When Pt4GaSi (P4/mmm) is calculated with DFT-r2SCAN, the mean atomic volume is 15.8 A^3/atom.